Simulation summary

Hf₂Cu₂O₅ (space group P1̄) | r2SCAN meta-GGA | cell volume per atom: 13.3 Å3/atom
SnSr₃ (space group Pm3̄m) | r2SCAN meta-GGA | cell volume per atom: 38.2 Å3/atom
FeB7 (space group Imm2) | r2SCAN meta-GGA | cell volume per atom: 7.8 Å3/atom
MoVAlO₄ (space group Imma) | r2SCAN+U | cell volume per atom: 10.8 Å3/atom